Simulation summary

La3Al2Ge4 [C2/m] by DFT-r2SCAN => C44 44.0 GPa, C55 14.1 GPa, C66 34.0 GPa, C15 -12.2 GPa, C25 -2.3 GPa, C35 -0.2 GPa
Rb2BaSn2Te4 [C2/m] by r²SCAN+rVV10 => formation energy -1.04 eV/atom